Simulation summary

compound; space group; system; functional; remark; result; lab value
HfWCSi; R3m; -; WC; -; "average DOS within approximately ±0.2 eV of the Fermi level 0.399 states/eV per atom; average v_F 3.891 10⁵ m/s"; -
Mn₂CoNi; P2/m; under biaxial strain of +1.2% in the (001) plane; SevenNet-0 (machine-learned potential); -; "elastic strain energy 2.567 meV/atom; mean in-plane stress σ_∥ (positive = tensile) 3.069 GPa"; -
Co2SiGe; Pmc21; +1.6% uniaxial strain along [100]; PBE; -; "cell parameter a 3.094 angstrom; b-axis lattice constant 6.052 angstrom; c-axis length 5.344 angstrom; crystal density 7.254 g cm⁻³; mean nearest-neighbor separation 2.311 angstrom; shortest bond length from Ge to its first coordination sphere 2.334 angstrom"; -
tantala; Pbam; -; HSE06@PBE; -; computed band-gap energy 4.82 eV; Ta2O5 (phase not stated): band gap 4.2 eV (300 K)
Y6ScAlN8; C2/m; -3% uniaxial strain along [001], other dimensions held; PBEsol; -; "elastic strain energy 12.73 meV/atom; uniaxial normal stress (compression negative) -10.40 GPa"; -
BiSbSeTe₂; -; freestanding sheet, ε_biax = +1% in plane; PBE; -; lowest optical phonon frequency at Γ (imaginary shown as negative) 35.23 cm-1; -
K₄CdP₂; R3̄m; -; PBE; doubtful; "mean high-frequency relative permittivity 4.938; long-wavelength index of refraction (isotropic average) 2.222"; -
PbSiC₂; P3m1; under biaxial strain of -1.5% in the (101̄0) plane, other dimensions fixed; GW (G0W0@PBE); -; computed band-gap energy 1.23 eV; -
GaB₂N₃; Imm2; under biaxial strain of -0.8% in the (001) plane; PBEsol; -; "elastic strain energy 1.851 meV/atom; mean in-plane stress σ_∥ (positive = tensile) -4.780 GPa"; -
cadmium metastannate; R32; -; SevenNet-l3i5 (machine-learned potential); -; "single-crystal elastic constant C44 42.69 GPa; ν_H 0.360; longitudinal wave speed c_L in a polycrystal 5.338 km s⁻¹; polycrystalline shear wave velocity 2.494 km s⁻¹; elastic Debye temperature θ_D 350.8 K"; CdSnO3 (perovskite structure, Pnma): longitudinal speed of sound 6.33 km/s (polycrystal), transverse speed of sound 3.38 km/s (polycrystal)
GeSi2N4; Pm; at 6 GPa; PBEsol; -; direction-averaged hole mass m_h (harmonic mean) 1.138 m_0; -
Ga₂AlAs₃; P3m1; under biaxial strain of +3% in the (0001) plane; GFN1-xTB (tight binding); -; "elastic strain energy 14.06 meV/atom; mean in-plane stress σ_∥ (positive = tensile) 3.163 GPa"; -